DFT results

formula & space group & theory & BSE depth of the lowest-energy Cl K-edge XAS peak below the CBM [eV] \\
\hline
triclinic SiHClF6 & P1 & BSE on r²SCAN & 8.0 \\
cubic ammonium chloride (NH4Cl) & P-43m & BSE on r²SCAN & -0.1 \\